{"compound": "Al2As5In4Sb", "space_group": "Cm", "system": "neutral In antisite on the Al site (InAl) (next to 4 As), 36-atom cell, from the pure elements", "method": "r²SCAN", "formation energy E_f [eV]": 0.41}
{"compound": "HfZr3O8", "space_group": "Pmm2", "system": "neutral O vacancy (site 6 of 6), 24-atom cell, from the pure elements", "method": "SevenNet-0 (machine-learned potential)", "formation energy E_f [eV]": 6.04}
{"compound": "indium gallium zinc oxide", "space_group": "R3m", "system": "neutral Zn antisite on the Ga site (ZnGa), 28-atom cell, from the pure elements", "method": "LDA", "remark": "doubtful: it includes the strain energy of another functional's geometry", "formation energy E_f [eV]": 2.54}
{"compound": "Ga2TeSe", "space_group": "P-6m2", "system": "neutral Se interstitial, 32-atom cell, from the pure elements", "method": "LDA", "remark": "doubtful: it includes the strain energy of another functional's geometry", "formation energy E_f [eV]": 1.26}
{"compound": "Ga5In2P7", "space_group": "Imm2", "system": "neutral Ga antisite on the P site (GaP) (site 1 of 4), 28-atom cell, from the pure elements", "method": "SevenNet-l3i5 (machine-learned potential)", "formation energy E_f [eV]": 1.42}
{"compound": "TaGe2", "space_group": "P3212", "system": "neutral Ta vacancy, 27-atom cell, Ta-rich", "method": "PET-MAD-S 1.6 (machine-learned potential)", "formation energy E_f [eV]": 2.23}
{"compound": "NaSb2", "space_group": "Fd-3m", "system": "neutral Sb vacancy (VSb), 48-atom cell, Sb-rich", "method": "PET-OMAD-S (machine-learned potential)", "remark": "doubtful: the cell's symmetry or starting geometry may have kept it from a lower structure", "formation energy E_f [eV]": 0.30}
{"compound": "MgPbSeTe", "space_group": "R3m", "system": "neutral Cu interstitial defect (Cu_i), 28-atom cell, from the pure elements", "method": "PW91", "remark": "doubtful: it includes the strain energy of another functional's geometry", "formation energy E_f [eV]": 1.26}
{"compound": "LiSbTe2", "space_group": "R-3m", "system": "neutral Li vacancy (VLi), under -1% of biaxial strain in the (0001) plane (on the ordered crystal's own axes), 28-atom cell, from the pure elements", "method": "r²SCAN", "remark": "doubtful: it includes the strain energy of another functional's geometry", "formation energy E_f [eV]": 1.80}
{"compound": "ordered MoS0.5Se1.5", "space_group": "P-3m1", "system": "neutral S vacancy (VS), 36-atom cell, from the pure elements", "method": "MACE-MPA-0+D3(BJ) (machine-learned potential)", "formation energy E_f [eV]": 3.17}
{"compound": "CsCl-type HgLi", "system": "neutral Li antisite on the Hg site (LiHg), 32-atom cell, Hg-rich", "method": "r²SCAN", "remark": "doubtful: it includes the strain energy of another functional's geometry", "formation energy E_f [eV]": 1.10}
{"compound": "F2TaTe", "space_group": "P4/mmm", "system": "neutral F vacancy (VF), 32-atom cell, from the pure elements", "method": "PET-MAD-S 1.6 (machine-learned potential)", "formation energy E_f [eV]": 3.75}
{"compound": "Hf2ZrSe3Te3", "space_group": "P3m1", "system": "neutral Hf vacancy (site 2 of 2), 36-atom cell, from the pure elements", "method": "PET-OMAD-S (machine-learned potential)", "remark": "doubtful: it includes the strain energy of another functional's geometry", "formation energy E_f [eV]": 4.63}
{"compound": "Se4TaTi", "space_group": "P-6m2", "system": "neutral Se vacancy (VSe) (next to 3 Ta), 24-atom cell, from the pure elements", "method": "optB88-vdW", "remark": "doubtful: it includes the strain energy of another functional's geometry", "formation energy E_f [eV]": 2.44}
{"compound": "BiS2Sb3Te4", "space_group": "Cm", "system": "neutral S antisite on the Te site (STe) (site 3 of 4), 30-atom cell, from the pure elements", "method": "PET-OMAD-S+D3(BJ) (machine-learned potential)", "formation energy E_f [eV]": -0.27}
{"compound": "Al4MgO8Zn", "space_group": "F-43m", "system": "neutral Al vacancy (VAl), 28-atom cell, from the pure elements", "method": "PBEsol", "formation energy E_f [eV]": 12.02}
{"compound": "AlGa3Mg2O8", "space_group": "Imm2", "system": "neutral Mg vacancy (VMg), 28-atom cell, from the pure elements", "method": "LDA", "formation energy E_f [eV]": 9.46}
{"compound": "ordered Sn0.25Ge0.125Si0.625", "space_group": "Amm2", "system": "neutral Sn antisite on the Ge site (SnGe), 32-atom cell, from the pure elements", "method": "PBEsol", "formation energy E_f [eV]": 0.48}
{"compound": "CoNi3Si8", "space_group": "Cmmm", "system": "neutral Si antisite on the Ni site (SiNi) (site 1 of 2), 24-atom cell, from the pure elements", "method": "SevenNet-0 (machine-learned potential)", "formation energy E_f [eV]": 2.53}
{"compound": "In2AlAsSb2", "space_group": "P3m1", "system": "neutral H interstitial, under +2% of biaxial strain in the (0001) plane (on the ordered crystal's own axes), 24-atom cell, from the pure elements", "method": "LDA", "remark": "doubtful: it includes the strain energy of another functional's geometry", "formation energy E_f [eV]": 0.79}
{"compound": "HfN6Nb3Ta2", "space_group": "Pm", "system": "neutral Nb vacancy (VNb) (site 1 of 3), 24-atom cell, from the pure elements", "method": "r²SCAN", "formation energy E_f [eV]": 1.66}
{"compound": "spinel zinc gallium oxide", "system": "neutral Ga antisite on the Zn site (GaZn), 28-atom cell, from the pure elements", "method": "PBEsol", "formation energy E_f [eV]": 0.87}
{"compound": "AuCu4Y", "space_group": "F-43m", "system": "neutral Y vacancy (VY), 24-atom cell, from the pure elements", "method": "revPBE", "remark": "doubtful: it includes the strain energy of another functional's geometry", "formation energy E_f [eV]": 3.25}
{"compound": "BiBr2P2V", "space_group": "Pm", "system": "neutral Bi antisite on the vanadium site (Bi_V), 24-atom cell, from the pure elements", "method": "LDA", "remark": "doubtful: it includes the strain energy of another functional's geometry", "formation energy E_f [eV]": 0.92}
{"compound": "ordered Ge0.5Si2.5N4", "space_group": "Pm", "system": "neutral Kr interstitial defect (Kr_i), 28-atom cell, from the pure elements", "method": "PET-OMat-S (machine-learned potential)", "formation energy E_f [eV]": 4.33}
{"compound": "A15 Nb3Pt", "space_group": "Pm-3n", "system": "neutral Nb antisite on the Pt site (NbPt), 32-atom cell, Pt-rich", "method": "PBEsol", "formation energy E_f [eV]": 2.01}
{"compound": "ordered SnS1.5Te0.5", "space_group": "P3m1", "system": "neutral Sn vacancy (VSn) (next to 6 S), 24-atom cell, from the pure elements", "method": "LDA", "remark": "doubtful: the cell, or its vacuum, may be too small for this result", "formation energy E_f [eV]": 3.18}
{"compound": "Al11Ni2TaTi2", "space_group": "P4mm", "system": "neutral Ni vacancy (VNi) (next to 12 Al), 32-atom cell, from the pure elements", "method": "PBE", "formation energy E_f [eV]": 2.29}
{"compound": "GaInO3", "space_group": "R32", "system": "neutral In vacancy (VIn), 40-atom cell, from the pure elements", "method": "rVV10", "remark": "doubtful: it includes the strain energy of another functional's geometry", "formation energy E_f [eV]": 7.51}
{"compound": "Al6As2InP5", "space_group": "Imm2", "system": "neutral P vacancy (VP) (site 1 of 5), 28-atom cell, from the pure elements", "method": "PBEsol", "formation energy E_f [eV]": 3.91}
{"compound": "hexagonal close-packed elemental ruthenium", "system": "neutral single vacancy (VRu), 36-atom cell, from the pure elements", "method": "PET-OMAD-S (machine-learned potential)", "formation energy E_f [eV]": 2.95}
{"compound": "MoSe3TeW", "space_group": "P3m1", "system": "neutral Se antisite on the Mo site (SeMo), 24-atom cell, from the pure elements", "method": "MACE-MPA-0 (machine-learned potential)", "remark": "doubtful: it includes the strain energy of another functional's geometry", "formation energy E_f [eV]": 4.21}